DFT results

Within hybrid DFT (HSE06), rhombohedral Cd$_5$Zn$_2$Se$_7$ (cadmium zinc selenide) [R3m] (+1% biaxial strain in the (0001) plane) is found to have a calculated VBM–CBM gap of 1.59 eV.
Pb2AlTaO6 [P4/mmm] (on the lattice of Pb2FeTaO6) was studied in evGW@r2SCAN, where its calculated minimum vertical band gap equals 3.489 eV and its median optical transition energy equals 7.901 eV.
Within WC, tetragonal ordered Hf$_2$Mo$_{0.5}$W$_{0.5}$Pb [P4/mmm] (+3% biaxial strain in the (100) plane, other dimensions held) is found to have a D(E) averaged from about 0.2 eV below to about 0.2 eV above E$_F$ of 0.559 states/eV per atom.
Within hybrid DFT (HSE06), RbKH2I4 [I422] (+1.5% uniaxial strain along [100]) is found to have an atomic volume of 38.0 Å³/atom.
Cd3Zn2Te4Se [Cm] was studied in hybrid DFT (HSE06), where its calculated minimum vertical band gap equals 1.514 eV and its m$_h$* (harmonic average over directions) equals 0.245 m_e.
KNaMnCl6 [P312] was studied in DFT (LDA) (remark: doubtful: it includes the strain energy of another functional's geometry), where its E$_f$ equals -1.45 eV per atom.
tetragonal lanthanum vanadate (+2% uniaxial strain along [100]) was studied in TPSS, where its calculated minimum vertical band gap equals 3.209 eV.
ZrNbSe4 [P2/m] was studied in r2SCAN+rVV10, where its atomic volume equals 23.7 Å³/atom.
A sheet of Sb4SSeTe4 was studied in DFT (r2SCAN), where its m$_h$* (harmonic average over directions) equals 0.291 m_e.
rhombohedral Ir$_3$InB (iridium indium boride) [R-3m] was studied in BEEF-vdW, where its D(E) averaged from about 0.2 eV below to about 0.2 eV above E$_F$ equals 0.590 states/eV per atom.
Fe4PtPd3 [C2/m] was studied in SevenNet-0 (machine-learned potential), where its atomic volume equals 13.8 Å³/atom.
Within r2SCAN+rVV10, cubic strontium aluminum niobate [Fm-3m] (+2.25% biaxial strain in the (111) plane) is found to have an atomic volume of 12.1 Å³/atom.
Within PET-MAD-S 1.6 (machine-learned potential), triclinic Rb$_2$BaZn$_2$S$_4$ (rubidium barium zinc sulfide) [P1] is found to have a Voigt–Reuss–Hill shear modulus of 15.87 GPa, an isotropic Young's modulus in the Voigt–Reuss–Hill (VRH) scheme of 40.33 GPa, an ω$_{max}$(Γ) of the simulation cell of 324.8 1/cm, a relative energy E$_{rel}$ (reference: C2/m ordering) of 30.98 meV per atom, a VRH Poisson's ratio of 0.271 and a v$_L$ (polycrystal) of 3.746 km/s.
tetragonal intermetallic Ti$_5$Ru$_3$ [P4/mmm] was studied in DFT (LDA), where its D(E) averaged from about 0.2 eV below to about 0.2 eV above E$_F$ equals 0.727 states/eV per atom.
thortveitite-type scandium pyrogermanate [C2/m] was studied in rigid-ion Morse (force field), where its atomic volume equals 12.6 Å³/atom.
Within DFT (LDA), orthorhombic intermetallic CoIrAg$_{14}$ [Cmmm] is found to have a D(E) averaged from about 0.4 eV below to about 0.4 eV above E$_F$ of 0.584 states/eV per atom, a spin polarization P close to the Fermi level of -41.03 % and a largest local spin magnetic moment μ$_{spin}$ of 1.553 μB.
orthorhombic BeZn$_3$Se$_2$Te$_2$ [Pmm2] was studied in DFT (r2SCAN), where its calculated VBM–CBM gap equals 1.89 eV.
triclinic intermetallic Ag$_7$Al [P-1] was studied in DFT-PBEsol, where its D(E) averaged from about 0.2 eV below to about 0.2 eV above E$_F$ equals 0.272 states/eV per atom.
trigonal ordered Sc$_{0.125}$Al$_{0.75}$Ga$_{0.125}$N [P3m1] (+3.6% uniaxial strain along [0001]) was studied in hybrid DFT (HSE06), where its calculated minimum vertical band gap equals 4.210 eV and its median optical transition energy equals 9.518 eV.
Within revTPSS, tetragonal Pb$_3$SeTe$_2$ [I4/mmm] is found to have a median optical transition energy of 2.209 eV.
Within LDA+U, tetragonal Na$_3$CrO$_4$ (sodium chromium oxide) [I-42m] is found to have a largest local spin magnetic moment μ$_{spin}$ of 1.050 μB.
cubic tribarium tungstate [Fm-3m] (at 5 GPa) was studied in MACE-MPA-0 (machine-learned potential), where its atomic volume equals 17.3 Å³/atom.
Within RPA@r2SCAN, cubic copper(I) phosphate [P-43m] is found to have an E$_f$ of -1.25 eV per atom.
Within rev-vdW-DF2+U, tetragonal GdAu$_6$Si$_2$ (gadolinium gold silicide) [P4/mmm] is found to have a calculated VBM–CBM gap of 0.00 eV.
Within PET-OMat-S (machine-learned potential), tetragonal intermetallic Zr$_3$Rh$_4$Ni [P4/mmm] is found to have a Voigt–Reuss–Hill shear modulus of 32.03 GPa, an isotropic Young's modulus in the Voigt–Reuss–Hill (VRH) scheme of 90.11 GPa, a stiffness matrix element C11 of 211.9 GPa, a stiffness matrix element C12 of 104.1 GPa, a stiffness matrix element C13 of 164.2 GPa and a stiffness matrix element C33 of 192.2 GPa.
orthorhombic B$_4$P$_3$As [Amm2] was studied in DFT-PBEsol, where its Voigt–Reuss–Hill shear modulus equals 152.9 GPa, its isotropic Young's modulus in the Voigt–Reuss–Hill (VRH) scheme equals 348.9 GPa, its VRH Poisson's ratio equals 0.141, its empirically predicted hardness H$_V$ equals 23.09 GPa and its v$_L$ (polycrystal) equals 10.03 km/s.
tetragonal intermetallic Co$_5$Al [P4/mmm] was studied in DFT (r2SCAN), where its atomic volume equals 11.2 Å³/atom.
Within DFT (LDA), tetragonal Cs$_4$CrTe$_4$ (cesium chromium telluride) [I-42m] is found to have a largest local spin magnetic moment μ$_{spin}$ of 1.965 μB, a MAE (positive for easy axis) of 0.006 meV per atom, a MAE per unit volume (positive for easy-axis anisotropy) of 0.022 MJ/m³ and a μ$_{orb}$ of the most magnetic element of 0.005 μB.
monoclinic Nb$_3$VSe$_{10}$ (niobium vanadium selenide) [Pm] was studied in DFT-PBEsol, where its atomic volume equals 25.5 Å³/atom.
Within DFT (r2SCAN), orthorhombic TiCoRhSi (titanium cobalt rhodium silicide) [Cmmm] (at 2.5 GPa) is found to have a D(E) averaged from about 0.4 eV below to about 0.4 eV above E$_F$ of 0.596 states/eV per atom.
tetragonal intermetallic Zr$_{12}$Cu$_3$Ni [I4/mmm] was studied in MACE-MPA-0 (machine-learned potential) (remark: without LO-TO splitting), where its maximum zone-center phonon frequency (no LO-TO splitting) equals 170 1/cm.
Within hybrid DFT (HSE06), K2SiS3 [C2/m] is found to have a mean distance d$_{avg}$ of the 7 nearest atoms from the K site of 3.398 Å.